Simulation summary

LaYAgZn (F-43m)
functional: DFT (LDA)
ΔE_f: -0.27 eV/atom

Cd2HgBe2S5 (R3m)
functional: DFT-r2SCAN
volume: 20.8 Å3/atom

CO2 (R-3c), at 3 GPa
functional: r2SCAN+rVV10
calculated VBM–CBM gap: 7.49 eV

TiTa₂W (#123), lattice fixed to that of TiTa₂Cr
functional: HISS+SOC
electronic DOS in a window of about ±0.2 eV centered on the Fermi energy: 0.880 states/eV per atom
mean carrier speed at the Fermi energy: 4.689 10⁵ m/s